Calculated properties

Compound & Space group & Case & Theory & Cell parameter a [Å] & Length of lattice vector c [Å] & ⟨d$_{NN}$⟩ (dopant site, 10-fold coordination) [Å] & per-atom volume change ΔV/V$_{0}$ [%] \\
\hline
CaNi2Cu4 & I4/mmm & Fe substituting for Ni, 1 in 8 & r2SCAN meta-GGA & 6.261 & 4.786 & 2.547 & 0.923 \\